We ran r2SCAN+rVV10 with HSE06 band edges on a Cd(0001) (P6$_3$/mmc)/Bi$_4$Ge$_3$O$_{12}$(100) (I$\bar{4}$3d) stack (remark: this method failed a lab check: a barrier's change between two metals on one substrate) and found that its Schottky barrier Φ$_p$ is 3.18 eV. When P-3m1 Sb2Te(0001) on Cmcm TlI(001) is calculated with r2SCAN+rVV10 with HSE06 band edges (remark: this method failed a lab check: a barrier's change between two metals on one substrate), the Schottky barrier Φ$_p$ is 1.27 eV. When Rh$_3$Sn/HfO$_2$ is calculated with r2SCAN with HSE06 band edges (remark: a learned potential made the glass; doubtful), the Schottky barrier Φ$_p$ is 3.414 eV. We ran r2SCAN with HSE06 band edges on crystalline Zr$_3$Mg/HfSiO$_4$, with 7 interfacial O atoms per nm² (remark: a learned potential made the glass; doubtful) and found that its Schottky barrier Φ$_p$ is 4.916 eV. When crystalline Ti$_3$Al/Al$_2$O$_3$, with 4.5 interfacial O atoms per nm² is calculated with r2SCAN with HSE06 band edges (remark: a learned potential made the glass; doubtful), the Schottky barrier Φ$_p$ is 4.809 eV. When a Zr$_{0.8}$Ta$_{0.2}$O$_{2.1}$/GaN gate stack is calculated with r2SCAN with hybrid band edges (remark: a learned potential made the glass), the hole barrier from GaN into Zr$_{0.8}$Ta$_{0.2}$O$_{2.1}$ is 1.047 eV. We ran r2SCAN with HSE06 band edges on largely disordered Ir$_3$Lu/Al$_2$O$_3$, with 7 interfacial O atoms per nm² (remark: a learned potential made the glass; doubtful) and found that its Schottky barrier Φ$_p$ is 3.371 eV. We ran r2SCAN with HSE06 band edges on crystalline TaZrN$_2$/HfSiO$_4$, with 7 interfacial O atoms per nm² (remark: a learned potential made the glass; doubtful) and found that its Schottky barrier Φ$_p$ is 4.113 eV.